Computed values

| Formula | Space group | System | Theory | d_min(Pd–Zn), q = +2 [angstrom] | d_min(Pd–Zn), q = +1 [angstrom] | d_min(Pd–Zn), q = 0 [angstrom] |
|---|---|---|---|---|---|---|
| MgSe8Zn7 | F-43m, no. 216 | point defect Pd_i, ordered phase of the alloy | DD-RSH-CAM | 2.73 | 2.66 | 2.49 |